Simulation summary

| formula | case | method | remark | result |
|---|---|---|---|---|
| the reaction Ru(C2H5)Cp(CO)2* → Ru(C2H4)Cp(CO)2* + H* on Ru(10-11) | - | harmonic transition-state theory on rev-vdW-DF2 | this method missed its lab check on barriers; the barrier may be far too high, as the path may not begin at the reactant's lowest pose | log10 k$_{f}$(200 °C) in s⁻¹ 5.7; log10 k$_{f}$(300 °C) in s⁻¹ 6.9; log10 k$_{f}$(400 °C) in s⁻¹ 7.8 |
| Rh(acac)3* → Rh(acac)2* + acac* on NH-modified Rh(211) (NH coverage 5.6 nm⁻²) | 1.78 nm² cell, acac: acetylacetonate | harmonic transition-state theory on rev-vdW-DF2 | this method missed its lab check on clean surfaces' barriers; DFT didn't follow the whole path; may be too fast, as any rise to the separated fragments isn't counted | log10 k$_{f}$(200 °C) in s⁻¹ -2.6; log10 k$_{f}$(300 °C) in s⁻¹ -0.1; log10 k$_{f}$(400 °C) in s⁻¹ 1.6 |
| elementary step CH$_{3}$* → CH$_{2}$* + H* over Ir(211) in the presence of 8.2 preadsorbed CH$_{3}$ species per nm² | 1.09 nm² cell | harmonic transition-state theory on optB88-vdW//rev-vdW-DF2 | the same calculation in rev-vdW-DF2 missed its lab check on clean surfaces' barriers; the barrier may be too high, as the path starts above the reactants' lowest state | log10 k$_{f}$(200 °C) in s⁻¹ 7.2; log10 k$_{f}$(300 °C) in s⁻¹ 8.2; log10 k$_{f}$(400 °C) in s⁻¹ 8.9 |
| reaction HI* → H* + I* on Al-terminated θ-CuAl2(001) precovered with 6.8 I per nm² | 1.46 nm² cell | harmonic transition-state theory on RPBE//rev-vdW-DF2 | the surface itself rearranges; the barrier may be too low, as DFT didn't follow the whole path | log10 k$_{f}$(200 °C) in s⁻¹ 0.7; log10 k$_{f}$(300 °C) in s⁻¹ 2.7; log10 k$_{f}$(400 °C) in s⁻¹ 4.1; log₁₀(k_−1/s⁻¹), reverse step, per site with θ = 1 for each reacting adsorbate, T = 300 °C 7.8; log10 of the reactive sticking coefficient at 300 °C, neglecting site blocking by the layer -12.8 |
| SiH$_{3}$Cl* dissociation into SiH$_{3}$* and Cl* on Si-terminated NiSi$_{2}$(111) with 15.6 preadsorbed Ni atoms per nm² | 1.15 nm² cell | harmonic transition-state theory on rev-vdW-DF2 | this method missed its lab check on clean surfaces' barriers | log10 k$_{f}$(200 °C) in s⁻¹ 9.4; log10 k$_{f}$(300 °C) in s⁻¹ 10.0; log10 k$_{f}$(400 °C) in s⁻¹ 10.4; log₁₀(k_−1/s⁻¹), reverse step, per site with θ = 1 for each reacting adsorbate, T = 300 °C 8.5; log10 of the fraction of gas-phase collisions with the surface that lead to reaction at 300 °C 0.0 |
| the reaction Ti(CH3CH(CH2)CH3)CpCl2* → Ti(CH3C(CH2)CH3)CpCl2* + H* on Al-terminated γ-TiAl(110) | - | harmonic transition-state theory on RPBE//rev-vdW-DF2 | may include the slab's own magnetism; the barrier may be far too high, as the path may not begin at the reactant's lowest pose; further bonds break past the saddle | log10 k$_{f}$(200 °C) in s⁻¹ 6.8; log10 k$_{f}$(300 °C) in s⁻¹ 7.9; log10 k$_{f}$(400 °C) in s⁻¹ 8.7; log₁₀(k_−1/s⁻¹), reverse step, per site with θ = 1 for each reacting adsorbate, T = 300 °C 6.6 |
| elementary step *SiBr$_{3}$Cl → *SiBr$_{2}$Cl + *Br over Sc/Si-terminated ScSi(010) (lattice parameters ordered c < a < b) | - | harmonic transition-state theory on r2SCAN+rVV10//rev-vdW-DF2 | the same calculation in rev-vdW-DF2 missed its lab check on barriers; it probably has a faster way to split; the saddle is mainly another motion than the bond's breaking | log10 k$_{f}$(200 °C) in s⁻¹ 12.2; log10 k$_{f}$(300 °C) in s⁻¹ 12.2; log10 k$_{f}$(400 °C) in s⁻¹ 12.2; log₁₀(k_−1/s⁻¹), reverse step, per site with θ = 1 for each reacting adsorbate, T = 300 °C -1.4; log10 of the fraction of gas-phase collisions with the surface that lead to reaction at 300 °C 0.0 |
| the reaction SiFN(CH3)2* → N(CH3)2* + SiF* on Ni/Si-terminated NiSi(010) (axes b < a < c) | - | harmonic transition-state theory on rev-vdW-DF2 | this method missed its lab check on barriers | log10 k$_{f}$(200 °C) in s⁻¹ 10.5; log10 k$_{f}$(300 °C) in s⁻¹ 11.0; log10 k$_{f}$(400 °C) in s⁻¹ 11.4; log₁₀(k_−1/s⁻¹), reverse step, per site with θ = 1 for each reacting adsorbate, T = 300 °C 11.7 |
| the reaction Mo(CH2CHCH2)4* → Mo(CH2CHCH2)3* + CH2CHCH2* on Mo(110) precovered with 11.4 H per nm² | 1.75 nm² cell | harmonic transition-state theory on rev-vdW-DF2 | this method missed its lab check on clean surfaces' barriers; may be too fast, as any rise to the separated fragments isn't counted | log10 k$_{f}$(200 °C) in s⁻¹ 1.2; log10 k$_{f}$(300 °C) in s⁻¹ 3.3; log10 k$_{f}$(400 °C) in s⁻¹ 4.8 |
| the reaction SiCl4* → SiCl3* + Cl* on Si-terminated tetragonal MoSi2(112) precovered with 14.5 F per nm² | 1.24 nm² cell | harmonic transition-state theory on RPBE//rev-vdW-DF2 | the surface itself rearranges; the layer has a lower arrangement that the search missed; the saddle has no imaginary mode on a rigid slab; may include a further rebuilding of the surface; the saddle is mainly another motion than the bond's breaking; may be too fast, as any rise to the separated fragments isn't counted; the reactant is unbound in this method, so this means little | log10 k$_{f}$(200 °C) in s⁻¹ -30.8; log10 k$_{f}$(300 °C) in s⁻¹ -23.4; log10 k$_{f}$(400 °C) in s⁻¹ -18.3 |
| reaction Ni(CH2CHCH2)(Cp)* → Ni(CH2CHCH)(Cp)* + H* on Al/Ni-terminated NiAl(110) precovered with 3.0 (Cp) per nm² | 1.64 nm² cell | harmonic transition-state theory on r2SCAN+rVV10//rev-vdW-DF2 | the same calculation in rev-vdW-DF2 missed its lab check on clean surfaces' barriers; the barrier may be too high, as the path starts above the reactants' lowest state; may be too fast, as any rise to the separated fragments isn't counted | log10 k$_{f}$(200 °C) in s⁻¹ -3.9; log10 k$_{f}$(300 °C) in s⁻¹ -1.1; log10 k$_{f}$(400 °C) in s⁻¹ 0.9; log10 of the reactive sticking coefficient at 300 °C, neglecting site blocking by the layer -13.5 |
| surface reaction Hf(CH$_{3}$O)* + H* = Hf* + CH$_{3}$OH* on the Hf/N-terminated (100) facet of HfN | - | harmonic transition-state theory on r2SCAN+rVV10//rev-vdW-DF2 | the same calculation in rev-vdW-DF2 missed its lab check on barriers; the saddle is only one stage's, and another may be higher; DFT didn't follow the whole path | log10 of the site-normalized forward rate constant in s⁻¹ at unit coverages, 200 °C -17.3; log10 of the site-normalized forward rate constant in s⁻¹ at unit coverages, 300 °C -12.0; log10 of the site-normalized forward rate constant in s⁻¹ at unit coverages, 400 °C -8.3; log₁₀(k_−1/s⁻¹), reverse step, per site with θ = 1 for each reacting adsorbate, T = 300 °C 10.7 |
| CoCl$_{2}$* dissociation into CoCl* and Cl* on Si-terminated CoSi$_{2}$(111) with 10.8 preadsorbed H atoms per nm² | 1.12 nm² cell | harmonic transition-state theory on optB88-vdW//rev-vdW-DF2 | the same calculation in rev-vdW-DF2 missed its lab check on clean surfaces' barriers | log10 k$_{f}$(200 °C) in s⁻¹ 1.8; log10 k$_{f}$(300 °C) in s⁻¹ 3.7; log10 k$_{f}$(400 °C) in s⁻¹ 5.1; log₁₀(k_−1/s⁻¹), reverse step, per site with θ = 1 for each reacting adsorbate, T = 300 °C -0.2; log10 of the reactive sticking coefficient at 300 °C, neglecting site blocking by the layer 0.0 |
| reaction H2* → 2 H* on Si-terminated C54-TiSi2(111) precovered with 10.3 Cl per nm² | 1.36 nm² cell | harmonic transition-state theory on optB88-vdW//rev-vdW-DF2 | the same calculation in rev-vdW-DF2 missed its lab check on clean surfaces' barriers; the surface itself rearranges; the layer rearranges into a lower form than its reference; an adsorbed state may be short-lived; the layer has a lower arrangement that the search missed; the barrier may be far too high, as the path may not begin at the reactant's lowest pose; counts from the reactant's rearranged layer; the top may be too high, as its layer is in a higher form than the reactant's; may include a further rebuilding of the surface | log10 k$_{f}$(200 °C) in s⁻¹ 4.9; log10 k$_{f}$(300 °C) in s⁻¹ 5.7; log10 k$_{f}$(400 °C) in s⁻¹ 6.3 |
| Al(CH$_{3}$)$_{2}$–H bond-breaking step AlH(CH$_{3}$)$_{2}$* → Al(CH$_{3}$)$_{2}$* + H* on Al-terminated RuAl(100) with 1.9 PF$_{3}$ nm⁻² preadsorbed | 1.07 nm² cell | harmonic transition-state theory on r2SCAN+rVV10//rev-vdW-DF2 | the same calculation in rev-vdW-DF2 missed its lab check on clean surfaces' barriers; it may split as it lands | log10 k$_{f}$(200 °C) in s⁻¹ 3.2; log10 k$_{f}$(300 °C) in s⁻¹ 5.0; log10 k$_{f}$(400 °C) in s⁻¹ 6.3 |
| reaction WOCl$_{4}$* → WOCl$_{3}$* + Cl* on Si-terminated tetragonal WSi$_{2}$(112) precovered with 4.8 CH$_{3}$ per nm² | 1.24 nm² cell | harmonic transition-state theory on RPBE//rev-vdW-DF2 | includes a transfer of charge that depends on the cell, and is probably overstated; the surface itself rearranges; the layer rearranges into a higher form than its reference, and a lower one may exist; DFT didn't follow the whole path; may be too fast, as any rise to the separated fragments isn't counted | log10 k$_{f}$(200 °C) in s⁻¹ -18.3; log10 k$_{f}$(300 °C) in s⁻¹ -13.1; log10 k$_{f}$(400 °C) in s⁻¹ -9.4 |